Computed values

- adsorbate-free Rh(111) surface, ordered monolayer of the carboxylic acid C9H18O2 (R-COOH → RCOO* + ½ H2, R = octyl), 4.6 molecules per nm², 2 per cell: r2SCAN+rVV10 on rev-vdW-DF2 geometries (remark: this kind of calculation missed its lab check; such changes were mostly too negative) work function shift ΔΦ on coating -1.58 eV
- perovskite SrZrO3 with 1 Sc for Zr and 1 interstitial H in 8 formula units, lowest arrangement found, stress-free, space group P1, pseudocubic axes a ≤ b ≤ c: LDA (remark: the same calculation in PBEsol on the r2SCAN+rVV10 structure missed its lab check) aa component of the electronic dielectric tensor 4.63, optical dielectric constant along the b axis 4.62, optical-frequency dielectric constant for E ∥ c 4.54
- transition state 3 of HF2⁻/NH4⁺ attack on the Zr-O bond of the ZrO2 model cluster Zr(OH)3-OZr(OH)3 in water, 3 further explicit waters, etchant at 1 mol/L, its parts already together, a path on which the metal first binds the new group; at this point: 2 H transfers: B3LYP-D4/C-PCM Zr(central)–O(leaving) bond length 2.086 angstrom, absolute value of the imaginary frequency 421 cm-1
- HfO2/SiO2/strained-Si0.75Ge0.25(001) stack (Si in-plane lattice parameter), O atom (bonded to 2 Si at 1.64 to 1.65 Å with an angle of 137°; 2.6 Å from the defect's centre; 0.2 Å into the Si0.75Ge0.25 from the Si0.75Ge0.25/SiO2 interface at the channel's lower face) at interstitial H (charge +1; 1.4 Å into the amorphous SiO2 from the Si0.75Ge0.25/SiO2 interface at the channel's lower face) in a stack: PBEsol ΔSCF on HSE06 geometries (remark: atoms' shifts narrowly missed their lab check; one small model of the interface; the alloy is an ordered stand-in; not converged with the cell's size) O 1s CLS vs. the same atom with the defect absent 0.06 eV, initial-state O 1s binding energy shift relative to the same atom in the defect-free structure 0.34 eV, ΔE_B^final(O 1s), screening term only, vs. the same atom without the defect -0.28 eV
- 4H-SiC [P63mc], O on C's site next to interstitial H, on the quasi-cubic site of C, net spin 0 μB at charge +1 and 1 μB at charge 0, in a metastable form at charge +1: HISS (remark: the carrier changes its orbital on the way; from an extrapolated curve; such barriers missed their lab check, and real ones can be far lower) classical electron capture barrier at charge +1 from the configuration coordinate diagram 0.00 eV
- cubic scandium sesquioxide [Ia-3], Va_O, net spin 0 μB at charge +2 and 1 μB at charge +1: HSE06 charge-state transition level (+/2+) referenced to the VBM 3.44 eV, charge-state transition level (+/2+) under the CBM 2.27 eV
- aqueous conversion of [WO2(C7H4O3)(OH)2]²⁻ (distorted octahedral, singlet, ligand bound by 1 carboxyl O and 1 phenolic O) to [WO3(C7H4O3)]²⁻ (trigonal bipyramidal, singlet, ligand bound by 1 carboxyl O and 1 phenolic O), balanced by liquid water; ligand, in any protonation state: salicylate: ωB97M-V/SMD//B3LYP-D4 with no outer waters (remark: not checked against measurements) standard free energy change ΔG° at 25 °C 6.8 kJ/mol
- Ta4N5 [I4/m], B trapped at a vacancy of N, the lowest of the inequivalent N sites, B next to 5 Ta: r2SCAN (remark: not checked against measurements) interstitial B–vacancy binding energy without zero-point correction (positive = attractive) 3.75 eV, E_bind(B_i–vacancy) incl. ZPE (attraction positive) 3.77 eV
- the aqueous cleavage of the Ga-P bond of Ga(OH)2(H2O)-PH2 (a cluster model of GaP) by H3PO4, 2 further explicit waters, etchant at 1 mol/L, a path on which the metal first binds the new group: ωB97M-V/SMD//B3LYP-D4 (remark: this method missed its lab check; the metal has fewer neighbors than in many solids, so may react far more easily than its film; the metal may hold too few waters; ωB97M-V's barriers on metals are below measured ones) activation free energy at 25 °C (largest rise from the reactants or any earlier minimum) 66.7 kJ/mol, base-10 logarithm of the per-bond Eyring rate in s⁻¹ at 25 °C and an etchant concentration of 1 mol L⁻¹ 1.1
- metal-insulator-metal stack of monoclinic (010) ZrO2 with (001) TiN electrodes and an additional oxygen dose of 5.5 × 10¹⁴ atoms/cm², N atom (bonded to 1 Al at 1.90 Å and 4 Ti at 1.97 to 2.37 Å; bonded to the added Al; in the electrode's outer plane) at Al on Ti's site (1.0 Å outside the electrode's outer plane) in a stack: LAK ΔSCF on r2SCAN geometries (remark: atoms' shifts narrowly missed their lab check; one small model of the interface; atoms move off their sites) N 1s CLS vs. the same atom with the defect absent -0.10 eV
- the aqueous cleavage of the Si-O bond of Si(OH)F2-OSiH3 (a cluster model of SiO2) by water, 6 further explicit waters, in pure water, associative path: ωB97M-V/C-PCM//B3LYP-D4 (remark: this method missed its lab check; the change with temperature is unreliable) log10(k_Eyring/s⁻¹) per bond at 80 °C in pure water 6.0, log10(k_Eyring/s⁻¹) per bond at 160 °C in pure water 5.6
- bare GaN(000-1)-2×2 surface with Ga adatoms, reaction NH2N(CH3)2(g) → NH2* + N(CH3)2* (dissociative adsorption; NH2 goes to the N rest atom and N(CH3)2 to the Ga adatom) at an adatom and the nearest rest atom (bare Ga and bare N), 1.05 nm² cell: transition-state theory on rev-vdW-DF2//r2SCAN+rVV10 (remark: r2SCAN+rVV10 missed its lab check on barriers) log10 of the reaction rate per free site in s⁻¹ from the gas at 1 Torr and 700 °C 2.6, log10 of the reaction rate per free site in s⁻¹ from the gas at 1 Torr and 900 °C 2.4, log10 of the reaction rate per free site in s⁻¹ from the gas at 1 Torr and 1100 °C 2.3, log10 k_ads→TS (k in s⁻¹) at 700 °C 6.0, log10 k_ads→TS (k in s⁻¹) at 900 °C 7.1, log10 k_ads→TS (k in s⁻¹) at 1100 °C 8.0
- aluminium arsenide (AlAs) [F-43m], Si substituting for As at the As core of a 90° Shockley partial, Burgers vector 1/6⟨112⟩, line along ⟨110⟩, glide plane (111), core structure: glide set, with the double-period reconstruction, one defect per 16.1 Å of line: HSE06 on r2SCAN geometries (remark: the same calculation in r2SCAN missed its lab check in Si; includes the potential of a charged line, which depends on the cell) segregation energy to the dislocation for charge state -1, sign chosen so that positive means attraction 1.26 eV
- H-doped Σ5 (310)[001] symmetric tilt grain boundary in bcc W, interstitial, 1.26 solute atoms per nm²: PBEsol + Landauer transport (remark: the same calculation in r2SCAN missed its lab check on pure metals' clean boundaries; may not be converged) ΔRA relative to the clean boundary 0 fΩ m², resistance-area product 1.03 fΩ m², electron reflection coefficient R (mean) 49.5 %, Landauer conductance divided by cross-sectional area 0.4802 ×10¹⁵ S/m²
- amorphous-phase In2O3, O atom (bonded to 3 In at 2.10 to 2.12 Å), defect-free, quenched sample 7: r2SCAN with semicore states (remark: such values missed their lab check; a learned potential made the glass) ¹⁷O C_Q 4.86 MHz
- orthorhombic (Pca2_1) ZrO2(001) ferroelectric capacitor with W(110) electrodes at zero bias, 8 cation planes thick, bcc W strained to fit the film, abrupt single-domain model, polarization counted from cubic fluorite, with 1/2 F added for each outermost cation at its top interface, polarized toward the top interface, at the interface that the polarization points away from: r2SCAN+rVV10 (remark: not checked against measurements) interplanar distance from the film's interfacial cation layer to the nearest electrode plane 2.79 angstrom, intralayer buckling of the electrode's 1st layer 0.24 angstrom, areal Bader charge density of the nearer half of the electrode 3.11 e/nm², mean Bader charge on the outermost oxygen atoms of the film -1.26 e, maximum vertical offset Δz of the film's O from its outermost cations (positive toward the electrode) 1.41 angstrom